First-principles data

formula; system; theory; remark; result
a-InGaZnO4 at a low density of 4.75 g/cm³; "Zn atom (bonded to 3 O; to 4 O without the defect; 3.12 Å from the defect) at an O vacancy holding one H (charge +1; as H on metal; the missing O was bonded to 1 In and 3 Zn; nearest metals Zn at 1.9 Å, In at 1.9 Å, Zn at 2.0 Å, Zn at 3.1 Å and Zn at 3.2 Å)"; HSE06 on r²SCAN geometries; "such values missed their lab check; a learned potential made the glass"; C_Q (e²qQ/h) of ⁶⁷Zn 47.6 MHz
(Mg, Hf)-codoped w-GaN with Mg on 16.7% and Hf on 16.7% of cation sites; (0001) film at +2% biaxial strain, one quasi-random Ga32Mg8Hf8N48 cell; LDA; not checked against measurements; "a-axis lattice parameter 3.317 Å; c-axis lattice constant 5.069 Å"
the gas-phase reaction Si3H8 + NH3 → SiH2(SiH3)(NH2) + SiH4; -; ωB97M-V//PBE0-D3(BJ); "not checked against measurements; the barrier from the reactants' complex may be much higher"; "ΔH^‡ at 298 K for one step, referenced to isolated reactants 147.8 kJ/mol; Δ‡G (one step, 298 K, 1 bar, from separated reactants) 191 kJ/mol; Δ‡G (one step, 500 K, 1 bar, from separated reactants) 220 kJ/mol; Δ‡G (one step, 700 K, 1 bar, from separated reactants) 249 kJ/mol"
trifluoroacetylacetone (enol) adsorbed on α-cristobalite SiO2(101) with 4.9 single silanols per nm²; coverage 0.61 per nm², intact; HSE06-D3//r²SCAN+rVV10; the same calculation in r2SCAN+rVV10 missed its lab check; adsorbate binding energy E_b (more negative = stronger binding) -0.90 eV